{"formula": "Hf2NbZr3GeSi2", "sg": "Amm2", "xc": "AM05", "remark": "doubtful: it includes the strain energy of another functional's geometry", "formation enthalpy [eV/atom]": -0.65}
{"formula": "CuInHfO4", "sg": "Pmc21", "xc": "r2SCAN", "a-axis lattice constant [angstrom]": 3.231, "lattice parameter b [angstrom]": 10.01, "unit-cell parameter c [angstrom]": 5.475}